Computed values

Formula; Symmetry; Theory; ωLO,max [1/cm]
HoIS; #59; r2SCAN and r2SCAN+rVV10; 339
BaCaZnBi2; Cmc21; r2SCAN and r2SCAN+rVV10; 220
ScGaMoO6; P42nm; r²SCAN; 823
Sr2YCu2GaO7; Ima2; r2SCAN and HSE06; 713
magnesium ferrite; #63; r2SCAN+U and HSE06; 710
In4S3; #58; r2SCAN and r2SCAN+rVV10; 299
chromium(II) orthophosphate; #14; r2SCAN+U and PBEsol+U; 1189
thallium monofluoride; #57; r2SCAN and r2SCAN+rVV10; 343
Cs3PtH5; P4/mbm; r²SCAN; 1712
beta-chromium orthophosphate; -; PBEsol+U; 1174
CsF3H2; #19; r²SCAN; 2725
calcium metatantalate; #62; r²SCAN; 894